Simulation summary

1. La2NiSiO6 (P-1): SevenNet-l3i5 (machine-learned potential) (remark: without LO-TO splitting) highest Γ-point phonon frequency 727 cm^-1
2. CuIn3 (P4/mmm): MACE-MPA-0 (machine-learned potential) (remark: without LO-TO splitting) highest Γ-point phonon frequency 121 cm^-1
3. GaAl2As3 (P3m1), -2.4% biaxial strain in the (0001) plane: PBEsol (remark: without LO-TO splitting) highest Γ-point phonon frequency 380 cm^-1
4. YSc3InN5 (Cm): PET-OMAD-S (machine-learned potential) (remark: without LO-TO splitting) highest Γ-point phonon frequency 614 cm^-1